DFT results

Compound	Space group	System	Theory	Remark	VBM depth below vacuum [eV]
ordered Mg0.4Cd0.4Zn0.2S	Imm2	(100) surface, film thickness 8.0 Å	HSE12s+SOC	-	6.82
Cs2TlAs	P21/m	(010) surface, film thickness 9.9 Å	WC	-	2.28
Rb2MgClBr3	Immm	(100) surface, film thickness 10.0 Å	r2SCAN+D3(BJ)	-	5.84
BaTiS4	C2/c	(001) surface, film thickness 5.6 Å	DFT-PBEsol	-	5.09
ordered In0.5Ga0.5S0.25Te0.75	R3m	(11-20) surface, film thickness 6.2 Å	DFT (r2SCAN)	-	4.93
Na2HgSnSe4	I-4	(100) surface, film thickness 10.1 Å	TM	-	5.39
Bi5SbS3Te6	-	Se substituting for Te (Se_Te) (site 2 of 6) in a sheet, 1 of 12 replaced	DFT (r2SCAN)	doubtful: the cells may differ in a second way, such as a distortion that only some of them made, so their differences needn't come from the stated change	5.42
NaLi2AgI4	I-42m	(100) surface, film thickness 13.2 Å	DFT (r2SCAN)	-	6.19
Sb2S3	P21/c	2D sheet, 4-layer stack	HSE06+D3	-	6.22
BeZnTe2	Pna21	(010) surface, 16.5 Å film	rSCAN	-	5.49
ZnAlNO	Pca21	(100) surface, film thickness 11.0 Å	OFR2	-	5.42
ordered InP0.5As0.5	Pca21	(110) surface, film thickness 10.3 Å	DFT (r2SCAN)	-	4.85
CsAgCdTe2	I-4m2	(100) surface, film thickness 6.8 Å	DFT (r2SCAN)	-	3.74
ordered Hg0.75Zn0.25Te	I-42m	(100) surface, film thickness 16.0 Å	r2SCAN+D3(BJ)-ATM	-	5.30
HNiOCl	R3m	(010) surface, 8.1 Å film	HISS	-	8.11
Rb2K2BeAs2	R-3m	(11-20) surface, 14.2 Å film	DFT (r2SCAN)	-	2.68